Computed values

Sb_2 cluster on hydroxylated α-Al₂O₃(0001) with 15.3 bridging OH groups per nm², lowest-lying isomer found, unreacted with the support; r2SCAN+rVV10 (remark: this method missed its lab check; the flat form isn't level); binding energy per atom relative to isolated adatoms (positive = bound): 1.26 eV; E_(N−1) + E_1 − E_N (adsorbed clusters and isolated adatom): 2.52 eV; binding energy per atom relative to free atoms (positive = bound): 1.71 eV
HCOOH(a) → CHOH(a) + O(a) on the Ru(0001) surface with a preadsorbed chlorine density of 5.9 atoms/nm², slab area 1.02 × 10⁻¹⁴ cm² per cell; harmonic transition-state theory on RPBE//rev-vdW-DF2; log10 k_fwd (s⁻¹) at 200 °C: -2.4; log10 k_fwd (s⁻¹) at 300 °C: 0.1; log10 k_fwd (s⁻¹) at 400 °C: 1.9
short-circuited Pt(111)/wurtzite Al₀.₆₇Sc₀.₃₃N(0001)/Pt(111) capacitor, 8 cation planes thick, ordered alloy with zigzag chains of the rarer cation, fcc Pt strained to fit the film, abrupt single-domain model, with Hf in place of all the outermost cations at its top interface, polarized toward the top interface; r2SCAN+rVV10 (remark: the same calculation in HSE06 missed its lab check); n-type Schottky barrier with polarisation pointing away from the interface: 1.59 eV; electron SBH at the interface on the head side of the polarization vector: 1.00 eV; Schottky barrier for holes Φ_Bp (P away from the contact): 1.45 eV; hole SBH at the interface on the head side of the polarization vector: 2.03 eV
N penetration TS at Al₃Ta(110) (Al-terminated), N overlayer of areal density 4.3 nm⁻² (3 atoms per cell), most weakly held atom between its optimal sites on the surface and no more than 2.15 Å beneath it, remainder left adsorbed; rev-vdW-DF2; height of N relative to the top atomic plane of the clean surface: 0.04 angstrom; N–Al nearest-neighbour distance: 1.88 angstrom; N–Ta nearest-neighbour distance: 1.99 angstrom; distance d_N–N to the nearest neighbouring N of the overlayer: 2.89 angstrom; Bader effective charge of N: -1.95 e
gallium dangling bond back-bonded to three nitrogen atoms near the interface of SiO₂ on polar Al₀.₂₅Ga₀.₇₅N faces, 0.6 Å into the Al0.25Ga0.75N from interface 1, the metal face, (0001), of Al0.25Ga0.75N against SiO2, total charge 0, reaction: among the atoms of Ga• + NH3, a step that breaks N-H and forms Ga-H; HSE (remark: one path at one site in one model; not checked against measurements); energy difference between final and initial states, E_f − E_i: 1.44 eV
gaseous SiH2(iPr), name: dihydrido(isopropyl)silicon; G0W0@ωB97X-D3(BJ)//ωB97X-D3(BJ) (remark: not checked against measurements); IE of occupied level 13, numbered from the top with degenerate levels merged: 19.6 eV; IE of occupied level 14, numbered from the top with degenerate levels merged: 19.7 eV; IE of occupied level 15, numbered from the top with degenerate levels merged: 22.5 eV; IE of occupied level 16, numbered from the top with degenerate levels merged: 25.0 eV
diffusion of subsurface O toward the Si-terminated Mo₃Si(110) surface, weakest-bound O_ads of 3 per cell (4.4 atoms nm⁻²), starting 2.15–4.3 Å below the surface and ending in the first 2.15 Å below it, both at minimum-energy sites, coadsorbates staying on the surface; RPBE on rescaled rev-vdW-DF2 geometries (remark: not checked against measurements; not the effective barrier, as the route passes a lower minimum that would trap the atom); energy of the saddle point relative to the starting site, without zero-point energy: 0.47 eV
amorphous In-Ga-Zn-O (In:Ga:Zn = 3:2:1), O atom (bonded to 3 In and 1 Ga; 2.99 Å from the defect) (the lower in coupling of 2 such) at an O vacancy (charge 0; the missing O was bonded to 3 In and 1 Ga; nearest metals In at 1.9 Å, In at 2.1 Å, In at 2.4 Å, Ga at 2.4 Å and Ga at 3.7 Å); HSE06 on r2SCAN geometries (remark: such values missed their lab check; a learned potential made the glass; it may ionize in a larger cell); oxygen-17 quadrupolar coupling C_Q: -2.21 MHz
the reaction cyclo[CCH2CH2CHCHCH2CH2CH]* → cyclo[CCH2CH2CHCHCH2CHCH]* + H* on Rh(100); RPBE//rev-vdW-DF2; forward activation barrier from the adsorbed reactant: 0.19 eV
protonolysis reaction TiBr₄ + CH₃C(O)OH → Ti(CH₃C(O)O)Br₃ + HBr in the gas phase; transition-state theory with Eckart tunneling on ωB97M-V//ωB97X-D3(BJ) (remark: this method missed its lab check on rates); common logarithm of the limiting high-pressure reaction probability per collision at 100 °C: -5.9; common logarithm of the limiting high-pressure reaction probability per collision at 200 °C: -5.7; common logarithm of the limiting high-pressure reaction probability per collision at 300 °C: -5.5; common logarithm of the limiting high-pressure reaction probability per collision at 400 °C: -5.3
a-Si₃N₄ surface at coverages of 4.3 nm⁻² for NH₂ and 4.3 nm⁻² for NH, C atom (in a molecule with no bond to the surface; bonded to 3 C and Ru; one of 2 alike) of intact adsorbed Ru(EtCp)2, adsorbate coverage of 0.86 per nm²; r2SCAN on r2SCAN+rVV10 geometries (remark: one small patch, and a learned potential made the glass; the surface is metastable, as it has a lower form); Bader effective charge of carbon in the ground state: -0.06 e; final-state partial charge on C from Bader analysis, including the charge of the core hole: -1.19 e; core-hole-induced increase in the adsorbate's Bader electron count (overestimates CT): 0.06; difference between the highest and lowest initial-state C 1s shifts of like atoms: 0.06 eV
amorphous SiO₂ film with TaN(001) top and bottom electrodes and 4.0 × 10¹⁴ cm⁻² of extra oxygen, O atom (bonded to 1 Si at 1.66 Å and 1 Ta at 1.92 Å with an angle of 141°; 2.7 Å from the defect's centre; 2.2 Å into the amorphous SiO2 from the electrode's outer plane) at interstitial N (2.0 Å into the amorphous SiO2 from the electrode's outer plane) in a stack; r²SCAN (remark: one small model of the interface; atoms move off their sites); Bader atomic charge Q_B(O) in the electronic ground state: -1.40 e; change in the atom's electron count on creating its core hole, for bands within about 1 eV of the Fermi level: -0.01
Ga-Zn-O in the amorphous phase (Ga:Zn at. ratio 1:1), O atom (neighbours Zn at 1.95 Å (which has 4 O), Ga at 1.97 Å (4 O), Zn at 2.00 Å (4 O), Ga at 2.01 Å (4 O); 2.06 Å from the defect) at an O vacancy (charge +2; the missing O was bonded to 1 Ga and 2 Zn; nearest metals Ga at 1.8 Å, Zn at 2.1 Å, Zn at 2.2 Å, Ga at 3.2 Å and Zn at 3.5 Å), broadened by 1 eV, energy scale aligned to the experimental peak of ZnO; r2SCAN with a full core hole (remark: such values missed their lab check; a learned potential made the glass); O K-edge onset energy (σ = 0.25 Mb): 533.17 eV; O K-edge XAS intensity-weighted average energy (IWAE, 528–548 eV): 538.49 eV; O K-edge XANES peak energy (peak 1 of 2): 534.4 eV; absorption peak position E_peak at the O K edge (peak 2 of 2): 536.6 eV
rutile cell of 16 TiO₂ formula units in which 2 In and 1 Mo occupy Ti sites, most stable of the configurations tested, unstressed, P1 space group; r2SCAN+rVV10 (remark: not checked against measurements; the rutile cell can't hold a distortion that may lower it); effective number of neighbours coordinating indium: 6; maximum displacement d_max of In from its ideal site: 0.08 angstrom; mean bond distance around Mo: 1.885 angstrom; shortest Mo bond length: 1.813 angstrom; effective number of neighbours coordinating molybdenum: 5.4; maximum displacement d_max of Mo from its ideal site: 0.16 angstrom
In-Zn-O in the amorphous phase (In:Zn at. ratio 1:3), In atom (with a share of the trapped electrons; neighbours O at 2.21, 2.24 and 2.31 Å; nearest metal Zn at 2.84 Å; 2.73 Å from the defect) at interstitial H (charge -1; as a hydroxyl; nearest metals Zn at 2.3 Å, Zn at 2.4 Å, Zn at 2.4 Å, In at 2.7 Å and Zn at 2.8 Å); LAK on r2SCAN geometries (remark: such values missed their lab check, which had only other elements; a learned potential made the glass; it may ionize in a larger cell; metals trap two of the electrons, and in HSE06 such forms are almost never as stable as charge +1; includes a lasting rearrangement of the glass); C_Q (e²qQ/h) of ¹¹⁵In: 318 MHz; asymmetry parameter of the nuclear quadrupole interaction: 0.48
Ti→Mg substitution at the coincident-site-lattice interface of C54 TiSi₂(001) and cubic 3C-SiC(111) (Si-terminated), one solute atom in 0.59 nm², cells matched 3:7 at the surfaces, in-plane twist 10.7°, SiC strains 1.6% and 1%, abc setting ordered shortest to longest; r²SCAN (remark: this method missed its lab check; an idealized interface, with no sites tried inside the SiC; includes a transfer of charge that parted faces wouldn't have); Rice-Wang ΔW_sep per solute, solute retained on the cleaved SiC surface (< 0 embrittling): -0.93 eV; change in Griffith work of interfacial separation due to the solute, per unit area, solute on the SiC free surface after cleavage: -0.25 J/m^2
SiH₃SiH₂ adspecies on the Si termination of Mo₅Si₃(110); optB88-vdW//rev-vdW-DF2 (remark: the same calculation in rev-vdW-DF2 missed its lab check); E_f (vs. SiH₄(g), H₂(g)): -1.18 eV
interstitial O near the interface of HfO2/SiO2 on Si(110), 3.5 Å into the amorphous HfO2 from interface 3, the second interface of SiO2 with HfO2, bonded to 1 Hf + 1 Si at charge 0, bonded to 2 Hf + 1 Si at charge -2; TASK (remark: one site in one model; shallow levels aren't counted; its depth differs with its charge); Fermi-level-independent charge state within the band gap of Si: -2 e
B diffusion into the Al/Rh-terminated RhAl(110) surface, 1.3 B nm⁻², initial state: lowest-energy site ≤ 2.15 Å deep, final state: lowest-energy site 2.15–4.3 Å deep; RPBE + harmonic transition-state theory on rescaled rev-vdW-DF2 geometries and vibrations (remark: not checked against measurements); common logarithm of the first-order rate constant (s⁻¹) at 200 °C: -9.9; common logarithm of the first-order rate constant (s⁻¹) at 300 °C: -5.9; common logarithm of the first-order rate constant (s⁻¹) at 400 °C: -3.1
adsorbate-free Si(100) with buckled Si-Si dimers in a p(2×2) arrangement, N atom (in C8H21N2Si; bonded to H, C and Si) of reacted SiH2(NHtBu)2 (split into C8H21N2Si (on Si) and H (on Si)), adsorbate coverage of 0.42 per nm²; PBEsol ΔSCF on r2SCAN+rVV10 geometries (remark: its lab check passed, but had no case like this; other products may be lower); N 1s core ionization energy (relative to the vacuum level of the surface with no adsorbate, calibrated using one experimental peak): 403.86 eV
zinc-blende GaAs (space group F-43m), interstitial Ga, in its lowest form at each charge; r²SCAN; isotropic elastic dipole in charge state +1 with the Fermi level at the VBM (positive for lattice expansion): 9.5 eV
layer of H adatoms on Si-terminated ZrSi₂(021), axes c < a < b, 9.8 H atoms/nm²; RPBE on rescaled rev-vdW-DF2 geometries (remark: the same calculation in rev-vdW-DF2 missed its lab check on pure metals); mean adsorption energy per H atom relative to gaseous ½ H₂, negative if exothermic: -0.06 eV
Ga-Zn-O in the amorphous phase (Ga:Zn at. ratio 1:5), O atom (bonded to 4 Zn; 2.59 Å from the defect) at an O vacancy holding two H (charge 0; as two H on metals; the missing O was bonded to 4 Zn; nearest metals Zn at 1.6 Å, Zn at 2.1 Å, Zn at 2.1 Å, Zn at 2.7 Å and Zn at 3.5 Å); HSE06 on r2SCAN geometries (remark: such values missed their lab check; a learned potential made the glass; includes a lasting rearrangement of the glass); oxygen-17 quadrupolar coupling C_Q: -1.91 MHz
subsurface interstitial N under the Co/Si-terminated CoSi(100) surface, the most weakly bound atom of an adsorbed layer of 5.1 N atoms/nm² (4 per cell), with the others left on the surface, most stable site up to 2.15 Å deep; BEEF-vdW on rescaled rev-vdW-DF2 geometries (remark: the same calculation in rev-vdW-DF2 missed its lab check on pure metals; magnetic, but relaxed without spin; reference state: metastable, as a structure with two adatoms bonded lies lower); relative energy vs. surface N: 0.63 eV
amorphous In-Ga oxide (In:Ga = 1:5), O atom (of a hydroxyl; neighbours Ga at 2.07 Å (which has 5 O), In at 2.24 Å (6 O), In at 2.26 Å (6 O); H at 0.978 Å; 0.98 Å from the defect) at interstitial H (charge +1; as a hydroxyl; nearest metals In at 2.4 Å, Ga at 2.5 Å, In at 2.6 Å, Ga at 3.0 Å and Ga at 3.4 Å), 1 eV broadening, energy scale calibrated to ZnO's measured peak; r2SCAN with half a core hole (remark: such values missed their lab check; a learned potential made the glass); O K-edge onset energy (σ = 0.25 Mb): 533.87 eV; O K-edge XAS intensity-weighted average energy (IWAE, 528–548 eV): 540.27 eV; O K-edge XANES peak energy (peak 1 of 4): 535.9 eV; absorption peak position E_peak at the O K edge (peak 2 of 4): 537.5 eV; energy position of peak 3 of 4 in the O K-edge absorption spectrum: 539.6 eV; position of the 4th of 4 absorption peaks at the O K edge: 542.0 eV
In-Zn-O in the amorphous phase (In:Zn at. ratio 2:1), In atom (neighbours O at 2.03, 2.07, 2.15, 2.22 and 2.37 Å; nearest metal In at 3.24 Å; 2.33 Å from the defect) at an O vacancy (charge +2; the missing O was bonded to 3 In; nearest metals In at 2.3 Å, In at 2.7 Å, In at 2.8 Å, Zn at 2.9 Å and Zn at 3.0 Å); LAK on r2SCAN geometries (remark: such values missed their lab check, which had only other elements; a learned potential made the glass; includes a lasting rearrangement of the glass); C_Q (e²qQ/h) of ¹¹⁵In: -359 MHz; asymmetry parameter of the nuclear quadrupole interaction: 0.15
a shorted capacitor of wurtzite AlN (0001) between NiAl(110) electrodes, 8 cation planes thick, CsCl-type NiAl strained to fit the film, abrupt single-domain model, polarized from bottom to top, with one N moved from the film's outermost layer into the electrode at the top interface, one per 42 Å², neutral cell, planes counted from the interface that the polarization points away from; r2SCAN+rVV10 (remark: not checked against measurements; the electrode is strained by up to 6.0%); local density of states at the Fermi energy in cation plane 1: 0.0041 per eV per cation; local density of states at the Fermi energy in cation plane 2: 0.00046 per eV per cation; local density of states at the Fermi energy in cation plane 3: 5.3e-05 per eV per cation; local density of states at the Fermi energy in cation plane 4: 2.7e-05 per eV per cation; local density of states at the Fermi energy in cation plane 5: 0.00014 per eV per cation; local density of states at the Fermi energy in cation plane 6: 0.0015 per eV per cation
reaction Ir(cyclo[CCH2CH2CHCHCH2CH2CH])(Cp)* → Ir(Cp)* + cyclo[CCH2CH2CHCHCH2CH2CH]* on Ir(100); harmonic transition-state theory on rev-vdW-DF2 (remark: this method missed its lab check on barriers; the saddle is mainly another motion than the bond's breaking; further bonds break past the saddle); log10 k_b (s⁻¹ per site, unit coverages) at 300 °C: 1.0
amorphous Ga-Zn oxide (Ga:Zn = 1:2), O atom (bonded to 1 Ga and 2 Zn; 2.67 Å from the defect) at an O vacancy (charge +2; the missing O was bonded to 1 Ga and 3 Zn; nearest metals Ga at 2.1 Å, Zn at 2.3 Å, Zn at 2.4 Å, Zn at 2.5 Å and Zn at 3.2 Å); r²SCAN (remark: such values missed their lab check; a learned potential made the glass); oxygen-17 quadrupolar coupling C_Q: 3.04 MHz; asymmetry parameter of the nuclear quadrupole interaction: 0.66
tetragonal TiSrO₃, gold replacing titanium (AuTi), net spin moment: 0 μB for charge +1, 1 μB for charge 0; HSE06 + one-dimensional multiphonon theory (remark: one charge is never the lowest (negative U); the carrier changes its orbital on the way; depends on the cell's size; may include a distortion of the host itself; from an extrapolated curve; other routes probably dominate; such values missed their lab check badly, and real capture can be far faster); direct nonradiative multiphonon electron capture cross section at T = 300 K, initial charge state +1: 1.8e-16 cm²; direct nonradiative multiphonon electron capture cross section at T = 150 K, initial charge state +1: 3.1e-16 cm²; direct nonradiative multiphonon electron capture cross section at T = 450 K, initial charge state +1: 1.3e-16 cm²; electron trapping coefficient at 300 K via direct multiphonon emission, trap charge state +1 prior to capture: 2.1e-09 cm³/s; activation energy of the electron capture cross-section near 300 K, charge state +1: -0.02 eV
SiH₂I₂* → SiH₂I* + I* on Ru/Si-terminated CsCl-type RuSi(110) with 5.1 I/nm² preadsorbed, slab area 0.97 × 10⁻¹⁴ cm² per cell; r2SCAN+rVV10//rev-vdW-DF2 (remark: the same calculation in rev-vdW-DF2 missed its lab check on clean surfaces' barriers; the barrier may be too low, as DFT didn't follow the whole path; it binds differently on the clean surface; the clean surface's value is doubtful); change in apparent activation energy relative to the clean surface, both measured from the gas phase: 2.16 eV
monoclinic HfO2 (space group P21/c), S on O's site next to interstitial H, charge 0, spin 1/2, on the O site with 3 Hf at a mean 2.08 Å, about C1 symmetry, nucleus: O with 4 Hf at 2.14 to 2.28 Å, 4.58 Å from the atom with the most spin; PBEsol on HSE06 geometries (remark: this charge is never the stable one); ¹⁷O isotropic hyperfine coupling constant: -12.1 MHz; anisotropic ¹⁷O hyperfine coupling constant b (A∥ = a + 2b): -2.27 MHz; e²qQ/h for ¹⁷O: -0.82 MHz; integrated spin magnetization in the atom's Voronoi volume: 0.021 electrons